Simulation summary

With HSE06, we obtain for a MgZnS<sub>2</sub>(11-20) slab (space group No. 156) (film 7.8 angstroms in thickness) an ionization energy of 7.0 eV.
With SG4, we obtain for SrCa<sub>2</sub>Zn<sub>9</sub> (space group No. 12) a density of states within about 0.4 eV of the Fermi level of 0.430 states/eV per atom.
Calculations on a Cu atom occupying a Ta lattice site (CuTa) in calcium pyrotantalate (Ca<sub>2</sub>Ta<sub>2</sub>O<sub>7</sub>) (space group No. 227) (1-in-8 replacement) with r²SCAN+D3(BJ) (remark: doubtful: the moment doesn't fit the electron count, so bands are partly filled on this k-mesh) yield a net spin moment of the cell of 0.667 μB and a largest spin moment on one atom of 0.224 μB.
With HSEsol, we obtain for MgLu<sub>2</sub>TiO<sub>6</sub> (space group No. 14) a calculated widest gap near the Fermi level of 5.099 eV and a calculated gap between filled and empty levels of 5.099 eV.